Within r²SCAN, SrLaAuS3 (Cmcm) (remark: elastically unstable) is found to have an elastic stiffness C44 of -3.0 GPa, an elastic stiffness C55 of 27.8 GPa and an elastic stiffness C66 of 33.6 GPa. Within r2SCAN+rVV10, K(NH₃)₂Br (C2/c) is found to have a valence band DOS mass of 11 m0, an effective DOS N_v (T = 300 K) of 9.7e+20 cm⁻³ and a valence-band separation E_v1 − E_v2 of 0.00 eV. AgCu₃Cr₄O₁₂ (Im-3) was studied in r2SCAN+U, where its O 2p orbital occupancy per atom equals 4.9 and its oxygen 2p band centre (filled states only, Fermi level at zero) equals -3.92 eV. Within r²SCAN, Hf₄GeAs (P4/mcc) is found to have an E_form of -0.8 eV per atom. LiAc(CN2)2 (P21/m) was studied in r²SCAN, where its average electron effective mass equals 1.30 m0. Cu₅(SeO₃)₄Cl₂ (P2₁/c) was studied in r2SCAN shifted to the HSE06 gap, where its zero-frequency electronic refractive index equals 1.95, its ε_inf equals 3.80, its refractive index at 589 nm equals 2.02, its Δn(λ → ∞) equals 0.147, its refractive-index anisotropy at 589 nm equals 0.181 and its Abbe's number equals 16. Within r²SCAN, BaZn2In2 (I4/mmm) is found to have a shear modulus of elasticity of 31.5 GPa, a Young's modulus E of 77.4 GPa, a Poisson's coefficient ν of 0.23, a calculated density of 6.56 g/cm3, a hydrostatic bulk modulus of 47.3 GPa and an elastic anisotropy (universal index) of 0.36. Within r²SCAN, Hf7Co2Bi2 (Imm2) is found to have a plasma energy of 3.62 eV, an RMS Fermi velocity of 3.76 ×10⁵ m/s, a ρ·λ of 14.7 ×10⁻¹⁶ Ω m², a smallest intraband plasma frequency of 1.42 eV, a maximum plasma frequency of 5.86 eV and a ρ_0λ along the best axis of 5.81 ×10⁻¹⁶ Ω m². Rb₂CuCl₇ (I4/mmm) was studied in r2SCAN+rVV10, where its E_form equals -1.2 eV per atom. V₂AlN (P6₃/mmc) was studied in r²SCAN, where its electric field gradient V_zz at V equals -0.56 ×10²¹ V/m², its EFG asymmetry parameter η at the V site equals 0.59, its V quadrupolar coupling constant C_Q (absolute value) equals 0.709 MHz, its position of the highest-frequency peak in the vanadium NQR spectrum equals 0.146 MHz, its electric field gradient V_zz at Al equals -3.65 ×10²¹ V/m² and its EFG asymmetry parameter η at the Al site equals 0.08. HfAu₆In (C2/m) was studied in r²SCAN, where its plasma energy equals 4.10 eV, its RMS Fermi velocity equals 7.59 ×10⁵ m/s, its ρ·λ equals 23.5 ×10⁻¹⁶ Ω m², its smallest intraband plasma frequency equals 3.19 eV, its maximum plasma frequency equals 4.75 eV and its ρ_0λ along the best axis equals 17.6 ×10⁻¹⁶ Ω m². Within r²SCAN, Zr4GaC2As (P-6m2) is found to have an average volume per atom of 17 Å³/atom. Ag₃Cu₃P₂S₈ (P1) was studied in r²SCAN, where its mean energy of the filled sulfur 3p states measured from the valence band edge equals -4.10 eV. Within r²SCAN, La₂ZnO₂ (I4/mmm) is found to have an elastic stiffness C11 of 114 GPa, an elastic stiffness C12 of 42.7 GPa, an elastic stiffness C13 of 34.1 GPa, an elastic stiffness C33 of 76.7 GPa, an elastic stiffness C44 of 8.8 GPa and an elastic stiffness C66 of 56.6 GPa. NiV9O15 (P-1) was studied in r2SCAN+U, where its elastic stiffness C45 equals 1.6 GPa, its elastic stiffness C46 equals -2.5 GPa and its elastic stiffness C56 equals -0.1 GPa. Rb₇K₅O₆ (Amm2) was studied in r2SCAN+rVV10, where its average volume per atom equals 27 Å³/atom. Within r2SCAN shifted to the HSE06 gap, Zn2PdO4 (Imma) is found to have a theoretical energy difference ΔE (absorption onset minus band gap) of 0.98 eV, a photon energy at which the direct absorption coefficient reaches 10 μm⁻¹ of 3.38 eV, an optical absorption coefficient for vertical transitions at a wavelength of 589 nm of 0.00 per μm and a theoretical maximum power conversion efficiency of a 0.5 μm thick solar cell from direct absorption of 7.3 %. Within r²SCAN, KBrF₂ (R-3m) is found to have an effective mass of electrons in the (001) plane of 1.8 m0 and an electron m* (∥ c) of 0.69 m0. C₈H₅F₃O₂ (P2₁/c) was studied in HSE, where its theoretical band-gap energy equals 4.5 eV. Within r²SCAN, the 155Gd Mössbauer resonance in BaGdCo₂O₅ (P4/mmm) is found to have a δ(Gd) relative to the SmPd₃ source of 0.55 mm/s, a Gd Mössbauer quadrupole coupling constant e²qQ of -1.73 mm/s, an electric field gradient V_zz at Gd of -3.93 ×10²¹ V/m² and an EFG asymmetry parameter η at the Gd site of 0.03. Within r²SCAN, SrRhZn2 (Cmcm) is found to have a hyperbolic spectral bandwidth Δ(ħω) of 0.00 eV and an average interband contribution to Im(ε) in the 800–2500 nm range of 28. Within r2SCAN+rVV10, La₆SbAs₂S₃ (C2/m) is found to have an elastic stiffness C11 of 167 GPa, an elastic stiffness C12 of 26.5 GPa, an elastic stiffness C13 of 28.9 GPa, an elastic stiffness C22 of 130 GPa, an elastic stiffness C23 of 70.8 GPa and an elastic stiffness C33 of 124 GPa. Ba₂SrTcO₆ (P2₁/c) was studied in r²SCAN, where its Sr quadrupolar coupling constant C_Q (absolute value) equals 19.9 MHz, its position of the highest-frequency peak in the strontium NQR spectrum equals 3.28 MHz, its electric field gradient V_zz at Tc equals 11.1 ×10²¹ V/m², its EFG asymmetry parameter η at the Tc site equals 0.38, its Tc quadrupolar coupling constant C_Q (absolute value) equals 34.7 MHz and its position of the highest-frequency peak in the technetium NQR spectrum equals 5.71 MHz. Within r2SCAN+U, FeRhSbO₆ (P-31c) is found to have a ratio of bulk modulus to shear modulus of 2.19, a longitudinal speed of sound of 6.93 km/s, a transverse speed of sound of 3.69 km/s, a mean acoustic wave velocity of 4.13 km/s, a Θ_D of 554 K and a minimum lattice thermal conductivity κ_min of 1.6 W/(m K).